First-principles data

| formula | case | functional | remark | C_Q (e²qQ/h) of ⁶⁷Zn [MHz] | quadrupole asymmetry parameter η |
|---|---|---|---|---|---|
| InGaZnO4 in the amorphous state | Zn atom (bonded to 4 O; to 5 O without the defect; 2.48 Å from the defect) at an O vacancy holding two H (charge +2; as one H on metal and a hydroxyl; the missing O was bonded to 2 In, 1 Ga and 1 Zn; nearest metals Ga at 2.0 Å, In at 2.2 Å, Zn at 2.5 Å, In at 2.5 Å and Zn at 3.2 Å) | r2SCAN meta-GGA | such values missed their lab check; a learned potential made the glass | 30.0 | 0.48 |